Computed values

| Crystal | Symmetry | Functional | Unit-cell parameter a [angstrom] | b-axis lattice constant [angstrom] | Unit-cell parameter c [angstrom] |
|---|---|---|---|---|---|
| Al2BGaP4 | Amm2 | DFT (r2SCAN) | 3.695 | 7.413 | 10.62 |